Calculations on NiCuH (No. 123) with r2SCAN+rVV10 yield a formation energy of -0.01 eV atom⁻¹. With r2SCAN+rVV10, we obtain for orthorhombic CsCaI3 (Pnma) a formation energy of -1.84 eV atom⁻¹. With DFT-r2SCAN, we obtain for MgPdPt (No. 65) a formation energy of -0.65 eV atom⁻¹. Calculations on Nd3CuAl5 (No. 38) (spin-unpolarized) with DFT-r2SCAN yield a formation energy of -0.48 eV atom⁻¹. Calculations on SbOBr (No. 129) with r2SCAN+rVV10 yield a formation energy of -1.10 eV atom⁻¹. With DFT-r2SCAN, we obtain for SrBeF4 (I41/amd) a formation energy of -3.90 eV atom⁻¹. With r2SCAN+rVV10, we obtain for LaCoC (Cmcm) a formation energy of -0.12 eV atom⁻¹. With r2SCAN+rVV10, we obtain for Na4TeI2 (No. 166) a formation energy of -1.24 eV atom⁻¹. With DFT-r2SCAN, we obtain for NbMo3ReSn (No. 63) a formation energy of 0.00 eV atom⁻¹. Calculations on SrAl2 (Imma) with DFT-r2SCAN yield a formation energy of -0.30 eV atom⁻¹. Calculations on Ni2Th2CmN5 (Immm) with DFT-r2SCAN yield a formation energy of -1.17 eV atom⁻¹. With DFT-r2SCAN, we obtain for LaAl2 (No. 191) a formation energy of -0.51 eV atom⁻¹. Measurements on LaAl2 (cubic, Fd-3m) find a formation enthalpy of -151 kJ/mol (298 K).